Computed values

PBE0-D3(BJ)//ωB97X-D3(BJ) gives electron-induced dipolar dissociation (DD) of an isolated SO molecule into S⁺ and O⁻ (remark: not checked against measurements) a thermochemical threshold energy at 0 K of 14.44 eV. ωB97M-V//ωB97X-D3(BJ) predicts that the gas-phase electron-impact dissociative ionization SnFBr3 + e⁻ → F⁺ + SnBr3 + 2e⁻ (remark: not checked against measurements) has a thermochemical threshold energy at 0 K of 21.97 eV. ωB97M-V//ωB97X-D3(BJ) gives the gas-phase ion-pair formation e⁻ + Ta(NEt)I3 → TaI3⁻ + NEt⁺ (rearranged) + e⁻ (remark: not checked against measurements; the double hybrid and the other functionals disagree) a thermochemical threshold energy at 0 K of 11.00 eV. r²SCAN-D4//ωB97X-D3(BJ) gives the gas-phase dissociative ionization e⁻ + HfH(NMe2) → Hf(NMe2) + H⁺ + 2 e⁻ (remark: not checked against measurements; the spin-orbit correction may lower a closed shell slightly too much) a thermochemical threshold energy at 0 K of 16.57 eV. PBE0-D3(BJ)//ωB97X-D3(BJ) gives dissociative electron ionisation of an isolated SeOCl2 molecule into SeOCl⁺, atomic chlorine and 2 outgoing electrons (remark: not checked against measurements) a thermochemical threshold energy at 0 K of 11.85 eV. B2GP-PLYP-D3(BJ)//ωB97X-D3(BJ) predicts that the gas-phase electron-impact dissociative ionization (COF)2 + e⁻ → O⁺ + CFCFO + 2e⁻ (parent molecule: oxalyl fluoride) (remark: this method's mean absolute error is over its lab check's limit; a ground state's spin is unsure) has a thermochemical threshold energy at 0 K of 21.35 eV. r²SCAN-D4//ωB97X-D3(BJ) gives the gas-phase dipolar dissociation GeCl3(NSi2H6) + e⁻ → GeCl3⁻ + NSi2H6⁺ (rearranged) + e⁻ (remark: not checked against measurements) a thermochemical threshold energy at 0 K of 5.79 eV. B2GP-PLYP-D3(BJ)//ωB97X-D3(BJ) gives the Cl-loss channel forming BClBr⁻ in DEA to gaseous BCl2Br (remark: not checked against measurements) a thermochemical threshold energy at 0 K of 3.61 eV. CCSD(T)//ωB97X-D3(BJ) gives the gas-phase dissociative ionization e⁻ + As(O)H → AsH⁺ + O + 2 e⁻ (remark: not checked against measurements) a thermochemical threshold energy at 0 K of 14.20 eV. ωB97M-V//ωB97X-D3(BJ) gives the gas-phase dissociative electron attachment e⁻ + AlCl3(NCMe) → AlCl2(NCMe) + Cl⁻ (NCMe: acetonitrile) (remark: not checked against measurements) a thermochemical threshold energy at 0 K of 1.85 eV. CCSD(T)//ωB97X-D3(BJ) predicts that the gas-phase dissociative electron attachment e⁻ + AlMe2(OH) → AlMe2⁻ + OH (remark: not checked against measurements) has a thermochemical threshold energy at 0 K of 4.68 eV. ωB97M-V//ωB97X-D3(BJ) predicts that the dissociative (e,2e) ionization of gas-phase TaF(NH2) to NH2⁺ and neutral TaF (remark: not checked against measurements; a ground state's spin is unsure) has a thermochemical threshold energy at 0 K of 15.60 eV.